PET-OMAD-S (machine-learned potential) gives Hg2SSe [P3m1] a softest optical mode frequency at q = 0 (negative if unstable) of 20.22 cm⁻¹. DFT-PBE gives KScZr$_2$O$_6$ [P4/mmm] a softest optical mode frequency at q = 0 (negative if unstable) of -273.1 cm⁻¹. PET-MAD-S 1.6 (machine-learned potential) predicts that diamond (C) (+3.6% biaxial (001) strain at constant perpendicular cell length) has a softest optical mode frequency at q = 0 (negative if unstable) of 1182 cm⁻¹. PET-OMAD-S (machine-learned potential) gives ordered Mg$_{0.4}$Zn$_{0.6}$Se$_{0.4}$Te$_{0.6}$ [R3m] a softest optical mode frequency at q = 0 (negative if unstable) of 29.00 cm⁻¹. DFT (r2SCAN) predicts that ordered Sn$_{0.125}$Si$_{0.875}$C [P3m1] has a softest optical mode frequency at q = 0 (negative if unstable) of 80.75 cm⁻¹, an average ε$_∞$ of 6.948, a polarization-averaged long-wavelength refractive index of 2.636 and a birefringence (n$_e$ − n$_o$) of 0.079. DFT (LDA) predicts that Mg$_2$ZnO$_3$ [P$\bar{3}$m1] (biaxial ε$_∥$ = +2.4%, (0001) plane) has a softest optical mode frequency at q = 0 (negative if unstable) of 137.6 cm⁻¹, an average ε$_∞$ of 3.697, a polarization-averaged long-wavelength refractive index of 1.923 and a birefringence (n$_e$ − n$_o$) of -0.039. DFT-PBEsol gives ordered LuIn$_{0.5}$Ga$_{0.5}$O$_3$ [P$\bar{3}$m1] a softest optical mode frequency at q = 0 (negative if unstable) of -65.83 cm⁻¹. SevenNet-l3i5 (machine-learned potential) gives Zr$_{10}$AlIn$_6$Sn [P$\bar{3}$1m] a softest optical mode frequency at q = 0 (negative if unstable) of 42.64 cm⁻¹. DFT-PBE gives ordered Cd$_{0.5}$Zn$_{0.5}$O [P3m1] (biaxial ε$_∥$ = +1.5%, (0001) plane) a softest optical mode frequency at q = 0 (negative if unstable) of 71.19 cm⁻¹. DFT (LDA) predicts that Sc$_2$GaN$_3$ [I4/mmm] (in the unit cell of Sc$_2$InN$_3$) has a softest optical mode frequency at q = 0 (negative if unstable) of -125.8 cm⁻¹. DFT (LDA) gives ordered Cd$_{0.5}$Hg$_{0.5}$Se [P$\bar{4}$m2] (biaxial ε$_∥$ = -1.5%, (001) plane) a softest optical mode frequency at q = 0 (negative if unstable) of 22.25 cm⁻¹. PET-OMAD-S (machine-learned potential) predicts that a 2D sheet of Sn$_2$ZnO$_3$ (biaxial strain ε$_∥$ = +4%) has a softest optical mode frequency at q = 0 (negative if unstable) of 38.01 cm⁻¹. DFT-PBEsol gives RuSi$_2$ [Fm$\bar{3}$m] a softest optical mode frequency at q = 0 (negative if unstable) of 264.5 cm⁻¹. DFT (r2SCAN) gives CsKMgSe$_2$ [P$\bar{4}$m2] a softest optical mode frequency at q = 0 (negative if unstable) of 51.84 cm⁻¹. rSCAN gives HfNF [F-43m] a softest optical mode frequency at q = 0 (negative if unstable) of 256.6 cm⁻¹. MACE-MPA-0+D3(BJ) (machine-learned potential) predicts that ordered W$_{0.5}$Mo$_{0.5}$SSe [P$\bar{6}$m2] has a softest optical mode frequency at q = 0 (negative if unstable) of 19.28 cm⁻¹. SevenNet-0 (machine-learned potential) predicts that YScTa2O8 [Cm] has a softest optical mode frequency at q = 0 (negative if unstable) of 70.67 cm⁻¹. rev-vdW-DF2 predicts that InBN2 [P-62m] has a softest optical mode frequency at q = 0 (negative if unstable) of -207.9 cm⁻¹. DFT-PBEsol predicts that CdO [Fm-3m] (+0.8% uniaxial strain along [110]) has a softest optical mode frequency at q = 0 (negative if unstable) of 241.5 cm⁻¹. PET-OMAD-S+D3(BJ) (machine-learned potential) gives ScPS2Te2 [C2] a softest optical mode frequency at q = 0 (negative if unstable) of 29.55 cm⁻¹. DFT-PBEsol predicts that a 2D sheet of ZrTe$_2$ (biaxial strain ε$_∥$ = +3%) has a softest optical mode frequency at q = 0 (negative if unstable) of 98.72 cm⁻¹. DFT-PBEsol gives NaLaHf2O6 [P4/mmm] a softest optical mode frequency at q = 0 (negative if unstable) of -76.28 cm⁻¹. DFT-PBEsol gives Si5Ge3 [P-43m] a softest optical mode frequency at q = 0 (negative if unstable) of 96.30 cm⁻¹. r2SCAN+D3(BJ) gives ordered Hg$_{0.5}$Zn$_{0.5}$S [P6$_3$mc] a softest optical mode frequency at q = 0 (negative if unstable) of 24.17 cm⁻¹.